| compound | space group | system | method | remark | principal component of A(¹⁷O) with the smallest absolute value [MHz] | ¹⁷O principal hyperfine coupling constant (middle by magnitude) [MHz] | largest-magnitude principal value of the ¹⁷O hyperfine tensor [MHz] | core-polarization contribution to the ¹⁷O isotropic hyperfine coupling constant [MHz] |
|---|---|---|---|---|---|---|---|---|
| monoclinic HfO₂ | P2₁/c | Mo at the Hf position (Mo(Hf)), charge -2, spin 1, about C1 symmetry, nucleus: O with 2 Hf at 1.98 to 2.07 Å and 1 Mo at 2.17 Å, 2.17 Å from the atom with the most spin | HSE06 hybrid DFT | this charge is never the stable one | 1.07 | 3.62 | 4.90 | 0.42 |
| low quartz (SiO₂) | - | N-Mg pair (N(O)–Mg(Si)), charge -1, spin 1, about C1 symmetry, nucleus: O with 2 Si at 1.60 to 1.62 Å, 2.69 Å from the atom with the most spin | HSE06 hybrid DFT | - | 0.99 | 2.14 | -6.83 | 2.50 |